Simulation summary

Formula; Space group; Case; Method; Lowest zone-centre optic mode frequency (negative when imaginary) [cm-1]
Ti3GaC; Pm-3m; -; vdW-DF; 138.9
K2O; -; ultrathin sheet; CHGNet 0.3.0+D3(BJ) (machine-learned potential); 88.56
CaSrN4; C2; -; PET-OMAD-S (machine-learned potential); 138.8
Cd2Pb5Se2Te5; R3m; -; MACE-MPA-0 (machine-learned potential); 16.46